* AuCo2InSn4 in P-3m1: PBEsol K0 99 GPa
* Ba3SnO5 in P-43m: r²SCAN (remark: doubtful: the cell is unstable against strain in DFT) K0 71 GPa
* double perovskite Ba2MnMoO6 in Fm-3m: r²SCAN K0 136 GPa
* stannite Cu2MnGeSe4: r²SCAN K0 65 GPa
* Ir2AlB in Cmcm: PET-OMat-S (machine-learned potential) K0 251 GPa
* TiAg6Al6 in Immm: EAM (force field) K0 86 GPa
* PtCo8 in I4/mmm: PET-OMat-S (machine-learned potential) K0 169 GPa
* antimony tribromide in P-31m: LDA K0 14 GPa